Calculated properties

HISS run on Sc4CoCu3(110) slab [P4/mmm], 11.2 Å thick layer (remark: doubtful: it includes the strain energy of another functional's geometry) finished: surface energy = 1.54 J/m²
DFT-HSE06 run on Ge5S2Se2Te(11-20) slab [R3m], 7.8 Å thick layer finished: surface energy = 0.16 J/m²
DFT-PBEsol run on MoCo2Al(110) slab [P4/mmm], 3.8 Å thick layer finished: surface energy = 2.83 J/m²
SOGGA run on YAlSi [I41md], (110) surface, 7.2 Å film (remark: doubtful: it includes the strain energy of another functional's geometry) finished: surface energy = 1.37 J/m²
DFT-HSE06 run on Pb3Zn2S5 [C2/m], (010) surface, 8.2 Å film finished: surface energy = 0.15 J/m²
BEEF-vdW run on Ir3Co(11-20) slab [R-3m], 8.0 Å thick layer (remark: doubtful: it includes the strain energy of another functional's geometry) finished: surface energy = 2.81 J/m²
N12 run on Zr2Al3 [Fdd2], (100) surface, 9.6 Å film (remark: doubtful: it includes the strain energy of another functional's geometry) finished: surface energy = 2.03 J/m²
HISS run on V3Mo [Fm-3m], (110) surface, 8.5 Å film (remark: doubtful: it includes the strain energy of another functional's geometry) finished: surface energy = 2.82 J/m²